With GGA-PBEsol, we obtain for Zr3CoPtNiAl3 (P-6) a bulk modulus K of 157 GPa.